DFT results

## β-Si3N4(0001) with 6.0 F and 6.0 NH per nm², surface Si atom (bonded to 3 N, and to C of the adsorbate; 1.2 Å below the adsorbate-free surface's top heavy atom) beside reacted AlMe2(OiPr) (split into C4H10AlFO (with F from the slab, on F) and CH3 (on Si)), adsorbed at a surface density of 0.67 × 10¹⁴ per cm²
r2SCAN+rVV10 results
remark: other products may be lower
d_min(Si–N): 1.71 angstrom
longest Si–N bond length: 1.75 angstrom
substrate–adsorbate bond distance d(Si–C): 1.85 angstrom